DFT results

Within r2SCAN meta-GGA, the Fe₈Co₂Si(201̄) surface (space group C2/m, No. 12) is found to have a γ_surf of 2.4 J/m^2.
the ZrNb₂H₆(013) surface (space group Immm, No. 71) was studied in r2SCAN+rVV10, where its γ_surf equals 1.5 J/m^2.
the Sc₆Zr₂N(100) surface (space group C2/c, No. 15) was studied in r2SCAN meta-GGA, where its γ_surf equals 1.4 J/m^2.
Within r2SCAN meta-GGA, the hexagonal barium aluminate(101̄0) surface (space group P6₃, No. 173) is found to have a γ_surf of 1.6 J/m^2.
The (100) facet of cadmium tetraphosphide (CdP₄) (space group P2₁/c, No. 14) was studied in r2SCAN meta-GGA (remark: may be polar), where its γ_surf equals 1.0 J/m^2.
Within r2SCAN meta-GGA, the SrZn₂Sb₂(103) surface (space group I4/mmm, No. 139) is found to have a γ_surf of 0.3 J/m^2.
As measured, Mg (P63/mmc) has a mean surface energy of 0.79 J/m². Within r2SCAN meta-GGA, the α-magnesium(101̄1) surface is found to have a γ_surf of 0.7 J/m^2.
Within r2SCAN+U, the Na₂MnO₃(131) surface (space group C2/m, No. 12) is found to have a γ_surf of 0.8 J/m^2.
the Sc₃Ge₇(010) surface (space group Cmmm, No. 65) was studied in r2SCAN meta-GGA, where its γ_surf equals 0.8 J/m^2.
the TaRhP(012) surface (space group Pnma, No. 62) was studied in r2SCAN meta-GGA, where its γ_surf equals 1.9 J/m^2.
The (10-1) surface of HfTi4N (space group C2/c) was studied in DFT (PBEsol), where its γ_surf equals 2.4 J/m^2.
The (010) surface of Au4InSb3 (space group Cmmm) was studied in r2SCAN+rVV10, where its γ_surf equals 0.7 J/m^2.
Within r2SCAN+rVV10, the K₄ZnBi₂(101̄1) surface (space group R3̄m, No. 166) is found to have a γ_surf of 0.2 J/m^2.
Within r2SCAN meta-GGA, the Zn₂WO₄(010) surface (space group C2/c, No. 15) is found to have a γ_surf of 0.3 J/m^2.
The (201) surface of Ta3Si2 (space group P4/mbm) was studied in r2SCAN+rVV10, where its γ_surf equals 2.4 J/m^2.
the OsSn(111) surface (space group P2₁3, No. 198) was studied in r2SCAN meta-GGA (remark: may be polar), where its γ_surf equals 1.2 J/m^2.